crystal & space group & case & functional & remark & electron effective mass [m_e] \\
\hline
HfZrGe2O8 & I-4 & -0.5% uniaxial strain along [110] & DFT-PBE & doubtful & 0.81 \\